DFT results

Calculations on an isolated pair of neutral C and V atoms (lowest electronic state found, relative to the separate atoms) with scalar-relativistic CCSD(T) (remark: not checked against measurements) yield an interatomic potential energy U(r) at r = 0.8 Å of 56.65 eV, an interatomic potential energy U(r) at r = 0.9 Å of 30.75 eV, an interatomic potential energy U(r) at r = 1 Å of 15.44 eV, an interatomic potential energy U(r) at r = 1.1 Å of 6.826 eV, an interatomic potential energy U(r) at r = 1.2 Å of 1.812 eV and an interatomic potential energy U(r) at r = 1.3 Å of -1.104 eV.
With scalar-relativistic MP2, we obtain for the isolated neutral V–Ba diatomic system (lowest-lying state found, measured from the free-atom dissociation limit) (remark: not checked against measurements; less sure, as one determinant describes the pair poorly) an interatomic potential energy U(r) at r = 2.4 Å of 0.494 eV.
With scalar-relativistic Hartree-Fock, we obtain for the isolated neutral Sc–Sn diatomic system (lowest-lying state found, measured from the free-atom dissociation limit) (remark: not checked against measurements) an interatomic potential energy U(r) at r = 2 Å of 4.729 eV, an interatomic potential energy U(r) at r = 2.2 Å of 1.749 eV and an interatomic potential energy U(r) at r = 2.4 Å of 0.166 eV.
With scalar-relativistic LDA, we obtain for the isolated neutral Na–Cr diatomic system (lowest-lying state found, measured from the free-atom dissociation limit) (remark: not checked against measurements) an interatomic potential energy U(r) at r = 0.45 Å of 764.7 eV, an interatomic potential energy U(r) at r = 0.5 Å of 551.9 eV, an interatomic potential energy U(r) at r = 0.6 Å of 309.7 eV, an interatomic potential energy U(r) at r = 0.7 Å of 190.8 eV, an interatomic potential energy U(r) at r = 0.8 Å of 125.6 eV and an interatomic potential energy U(r) at r = 0.9 Å of 83.86 eV.
Calculations on the isolated neutral Sn–Re diatomic system (lowest-lying state found, measured from the free-atom dissociation limit) with scalar-relativistic r2SCAN (remark: not checked against measurements) yield an interatomic potential energy U(r) at r = 0.9 Å of 454.6 eV and an interatomic potential energy U(r) at r = 1 Å of 287.2 eV.
Calculations on the isolated neutral Rb–Sb diatomic system (lowest-lying state found, measured from the free-atom dissociation limit) with scalar-relativistic Hartree-Fock (remark: not checked against measurements) yield an interatomic potential energy U(r) at r = 2.2 Å of 5.065 eV, an interatomic potential energy U(r) at r = 2.4 Å of 3.024 eV, an interatomic potential energy U(r) at r = 2.6 Å of 1.531 eV, an interatomic potential energy U(r) at r = 2.8 Å of 0.690 eV and an interatomic potential energy U(r) at r = 3 Å of 0.210 eV.
With scalar-relativistic ωB97M-V, we obtain for the isolated neutral Rh–Lu diatomic system (lowest-lying state found, measured from the free-atom dissociation limit) (remark: not checked against measurements) an interatomic potential energy U(r) at r = 0.8 Å of 608.8 eV, an interatomic potential energy U(r) at r = 0.9 Å of 355.2 eV, an interatomic potential energy U(r) at r = 1 Å of 210.0 eV, an interatomic potential energy U(r) at r = 1.1 Å of 125.5 eV, an interatomic potential energy U(r) at r = 1.2 Å of 75.08 eV and an interatomic potential energy U(r) at r = 1.3 Å of 44.18 eV.
With scalar-relativistic ωB97M-V, we obtain for an isolated pair of neutral H and Si atoms (lowest electronic state found, relative to the separate atoms) (remark: not checked against measurements) an interatomic potential energy U(r) at r = 0.6 Å of 34.68 eV, an interatomic potential energy U(r) at r = 0.7 Å of 20.49 eV, an interatomic potential energy U(r) at r = 0.8 Å of 11.33 eV, an interatomic potential energy U(r) at r = 0.9 Å of 5.459 eV, an interatomic potential energy U(r) at r = 1 Å of 1.751 eV and an interatomic potential energy U(r) at r = 1.1 Å of -0.550 eV.
Calculations on an isolated pair of neutral Al and Fe atoms (lowest electronic state found, relative to the separate atoms) with scalar-relativistic r2SCAN (remark: not checked against measurements) yield an interatomic potential energy U(r) at r = 0.15 Å of 11427.5 eV, an interatomic potential energy U(r) at r = 0.2 Å of 6529.0 eV, an interatomic potential energy U(r) at r = 0.25 Å of 4157.4 eV, an interatomic potential energy U(r) at r = 0.3 Å of 2762.0 eV, an interatomic potential energy U(r) at r = 0.35 Å of 1859.6 eV and an interatomic potential energy U(r) at r = 0.4 Å of 1292.0 eV.
With scalar-relativistic r2SCAN, we obtain for an isolated pair of neutral Co and La atoms (lowest electronic state found, relative to the separate atoms) (remark: not checked against measurements; r2SCAN's free Co atom has a configuration that isn't the lowest in CCSD(T); r2SCAN's free La atom has a configuration that isn't the lowest in CCSD(T)) an interatomic potential energy U(r) at r = 1.6 Å of 0.622 eV, an interatomic potential energy U(r) at r = 1.8 Å of -3.169 eV and an interatomic potential energy U(r) at r = 2 Å of -3.766 eV.
With scalar-relativistic CCSD(T), we obtain for the isolated neutral Mo–Ir diatomic system (lowest-lying state found, measured from the free-atom dissociation limit) (remark: not checked against measurements) an interatomic potential energy U(r) at r = 0.4 Å of 7412.0 eV, an interatomic potential energy U(r) at r = 0.45 Å of 5163.8 eV, an interatomic potential energy U(r) at r = 0.5 Å of 3648.5 eV, an interatomic potential energy U(r) at r = 0.6 Å of 1963.5 eV, an interatomic potential energy U(r) at r = 0.7 Å of 1130.7 eV and an interatomic potential energy U(r) at r = 0.8 Å of 663.4 eV.
Calculations on the isolated neutral P–Kr diatomic system (lowest-lying state found, measured from the free-atom dissociation limit) with scalar-relativistic CCSD(T) (remark: not checked against measurements) yield an interatomic potential energy U(r) at r = 3 Å of 0.287 eV, an interatomic potential energy U(r) at r = 3.25 Å of 0.119 eV and an interatomic potential energy U(r) at r = 3.5 Å of 0.041 eV.
Calculations on the isolated neutral K–Fe diatomic system (lowest-lying state found, measured from the free-atom dissociation limit) with scalar-relativistic ωB97M-V (remark: not checked against measurements) yield an interatomic potential energy U(r) at r = 1.1 Å of 43.75 eV, an interatomic potential energy U(r) at r = 1.2 Å of 28.58 eV, an interatomic potential energy U(r) at r = 1.3 Å of 18.72 eV, an interatomic potential energy U(r) at r = 1.4 Å of 12.39 eV, an interatomic potential energy U(r) at r = 1.5 Å of 8.419 eV and an interatomic potential energy U(r) at r = 1.6 Å of 5.908 eV.
With scalar-relativistic ωB97M-V, we obtain for the isolated neutral K–Sr diatomic system (lowest-lying state found, measured from the free-atom dissociation limit) (remark: not checked against measurements) an interatomic potential energy U(r) at r = 1.2 Å of 71.54 eV, an interatomic potential energy U(r) at r = 1.3 Å of 51.09 eV, an interatomic potential energy U(r) at r = 1.4 Å of 37.10 eV, an interatomic potential energy U(r) at r = 1.5 Å of 27.18 eV, an interatomic potential energy U(r) at r = 1.6 Å of 20.07 eV and an interatomic potential energy U(r) at r = 1.8 Å of 11.34 eV.
With scalar-relativistic Hartree-Fock, we obtain for an isolated pair of neutral Rb and Re atoms (lowest electronic state found, relative to the separate atoms) (remark: not checked against measurements; lacks spin-orbit coupling, which matters here) an interatomic potential energy U(r) at r = 3 Å of 0.946 eV.
With scalar-relativistic r2SCAN, we obtain for the isolated neutral Au–Hg diatomic system (lowest-lying state found, measured from the free-atom dissociation limit) (remark: not checked against measurements) an interatomic potential energy U(r) at r = 1.6 Å of 28.66 eV, an interatomic potential energy U(r) at r = 1.8 Å of 11.01 eV, an interatomic potential energy U(r) at r = 2 Å of 3.508 eV, an interatomic potential energy U(r) at r = 2.2 Å of 0.503 eV, an interatomic potential energy U(r) at r = 2.4 Å of -0.543 eV and an interatomic potential energy U(r) at r = 2.6 Å of -0.779 eV.